Formula  Symmetry  experiment  Functional  Result
orthorhombic AgBiCr2O6  #44  -  r2SCAN meta-GGA  formation energy per atom -1.60 eV/atom
triclinic CsHg2AuI6  #1  -  r2SCAN+rVV10  V/N 40.4 Å3/atom
CoInF3  Pm-3m  -  r2SCAN+U  theoretical direct gap Eg^dir 2.91 eV
orthorhombic BaCaCdSb2  #36  -  HSE06 hybrid DFT  theoretical band gap 0.76 eV
defect chalcopyrite ZnIn2Te4  -  band gap 1.4 eV (indirect, photoconductivity)  HSE06 hybrid DFT  theoretical band gap 1.71 eV
tetragonal WNi2Ir  #119  -  DFT (PBE)  V/N 13.0 Å3/atom
Ca5Ga2As6  Pbam  -  r2SCAN+rVV10  magnetization M 0.00 μB/atom
cubic ScTiCu2  #225  -  r2SCAN meta-GGA  formation energy per atom -0.12 eV/atom
cubic Ba2AgSb  #225  -  HSE06 hybrid DFT  theoretical band gap 0.48 eV
triclinic PbMo6Se6S2  #1  -  r2SCAN meta-GGA  magnetization M 0.00 μB/atom
orthorhombic Ra2OSe  #59  -  r2SCAN meta-GGA  formation energy per atom -2.37 eV/atom
Na3V3B2O12  P31m  -  the learned potential PET-OMATPES, at its own relaxed structure and not DFT's  volume of the structure optimised with an ML potential alone 11.82 Å3/atom; formation energy ΔEf predicted by a machine-learned interatomic potential (MLIP) for its own relaxed structure -2.366 eV/atom; energy above hull after MLIP-only relaxation 109 meV atom⁻¹
tetragonal Mg3Sb2  #137  -  r2SCAN+rVV10  theoretical direct gap Eg^dir 1.32 eV
tetragonal Ti2FeSi2  #127  -  r2SCAN meta-GGA  mass density 4.93 g/cc; cohesive energy Ec 5.34 eV/atom; total density of states (TDOS) at EF 0.421 per eV per atom
orthorhombic KNaCu2O4  #59  -  r2SCAN+rVV10  Debye-averaged speed of sound 2.13 km s⁻¹; maximum sound velocity over all directions 8.51 km s⁻¹; min. single-crystal sound speed (all directions) 1.31 km s⁻¹; characteristic acoustic impedance of the polycrystalline material 16.8 MRayl; Cahill minimum thermal conductivity κ_min at 300 K 0.81 W/(m·K)
LiAuF6  R-3  -  r2SCAN meta-GGA  mass density 5.43 g/cc; E_hull (compound itself excluded from the hull) -121 meV atom⁻¹; cohesive energy Ec 2.92 eV/atom